DFT results

At the r²SCAN level, a (101)-oriented orthorhombic Sc<sub>3</sub>RhC<sub>4</sub> surface (space group No. 71) shows a surface energy σ of 2.08 J/m2.

According to r²SCAN, a (11-1)-oriented monoclinic Na<sub>3</sub>MoN<sub>3</sub> surface (space group No. 12) has a surface energy σ of 0.48 J/m2.

At the r²SCAN level, a (0001)-oriented hexagonal LaHg<sub>2</sub> surface (space group No. 191) shows a surface energy σ of 0.88 J/m2.

According to r²SCAN, a (10-13)-oriented hexagonal YMgCu<sub>4</sub> surface (space group No. 186) has a surface energy σ of 1.46 J/m2.

At the r²SCAN+U level, a (311)-oriented cubic TiV<sub>2</sub>O<sub>4</sub> surface (space group No. 227) shows a surface energy σ of 1.62 J/m2.

At the r²SCAN level, a (210)-oriented orthorhombic Ba<sub>2</sub>ZnAs<sub>2</sub> surface (space group No. 72) shows a surface energy σ of 0.51 J/m2.

At the r²SCAN level, a (121)-oriented orthorhombic ZrTiCr<sub>2</sub>Ge<sub>2</sub> surface (space group No. 26) shows a surface energy σ of 1.79 J/m2.

At the r²SCAN level, the (101) surface of WMn2B2C (space group Cmmm) shows a surface energy σ of 1.93 J/m2.

At the r²SCAN level, a (0001)-oriented trigonal Zr<sub>9</sub>CoPd<sub>9</sub>Pb<sub>8</sub>Bi surface (space group No. 157) shows a surface energy σ of 1.31 J/m2.

According to r²SCAN, a (01-12)-oriented trigonal CaMgMnN<sub>2</sub> surface (space group No. 156) (remark: may be polar) has a surface energy σ of 1.19 J/m2.

At the r²SCAN level, a (111)-oriented antifluorite rubidium oxide surface shows a surface energy σ of 0.20 J/m2.

According to r²SCAN, a (11-22)-oriented hexagonal CaNi<sub>2</sub> surface (space group No. 191) (non-spin-polarized) has a surface energy σ of 1.29 J/m2.

At the r²SCAN level, a (210)-oriented cubic NaFeAlH<sub>6</sub> surface (space group No. 216) (non-spin-polarized) (remark: may be polar) shows a surface energy σ of 0.23 J/m2.

According to r²SCAN, the (102) surface of Mn3RuIr2Si3 (space group Amm2) has a surface energy σ of 1.76 J/m2.

According to r²SCAN, a (111)-oriented cubic Y<sub>3</sub>TiPd<sub>12</sub> surface (space group No. 229) has a surface energy σ of 1.57 J/m2.

According to r²SCAN+rVV10, a (100)-oriented monoclinic Tc<sub>2</sub>SBr<sub>2</sub>Cl<sub>4</sub> surface (space group No. 12) has a surface energy σ of 0.14 J/m2.